r2SCAN+rVV10 with HSE06 band edges predicts that a H interstitial defect (Hᵢ) in CdI2-type nickel dioxide (in equilibrium with the host's decomposition products) (remark: further charges may be stable) has a formation energy (E_F = E_g/2) of -0.04 eV. DFT-HSE06 predicts that the (100) surface of Mg₃PtO₈B₂ [C2/m, monoclinic] (top layer O, then Mg, O and B, from the bulk band edges) has an E_vac − E_VBM of 7.61 eV. DFT-HSE06 predicts that the (101̄1) surface of alpha-NaFeO2-type HfSrN₂ (top layer a half-occupied layer of Sr, then N, from the bulk band edges) (remark: The ionisation energy lies outside the usual range, so it may be wrong) has an E_vac − E_VBM of 2.04 eV. DFT-r2SCAN gives the (100) surface of FeNb₄Ta₅ [P4/mmm, tetragonal] (top layer 5 Ta, then Nb₄Fe and, on the other side, top layer Nb₄Fe, then 5 Ta) an average surface formation energy of 2.62 J m⁻² and an isotropic part of the mean tensile surface stress of 1.1 N/m. DFT-HSE06 predicts that the (011) surface of BaY2ZnO5 [Pnma] (ending in Zn over O, from the bulk band edges) has an E_vac − E_VBM of 5.29 eV. DFT-r2SCAN predicts that the (011̄5) surface of delafossite CuYO₂ [R3̄m, rhombohedral] (top layer a half-occupied layer of YO₂, then Cu) has an energy of occupied surface states above the valence band maximum of 0.53 eV, an offset of the empty surface band minimum below the bulk CBM of 0.98 eV and a mean of the two principal surface stresses (tension positive) of 1.1 N/m. r2SCAN with HSE06 band edges predicts that O-site Cl (Cl(O)) in CdAg₂O₄ [I4₁/a, tetragonal] (in equilibrium with the host's decomposition products) (remark: further charges may be stable) has a formation energy (E_F = E_g/2) of 1.54 eV. r2SCAN with HSE06 band edges predicts that a Zn monovacancy (V(Zn)) in beta-zinc oxalate (remark: further charges may be stable) has a (+2/0) transition level above the valence band of 1.79 eV, a (+2/0) transition level below the conduction band of 3.39 eV, a (0/−2) transition level above the valence band of 2.65 eV and a (0/−2) transition level below the conduction band of 2.53 eV.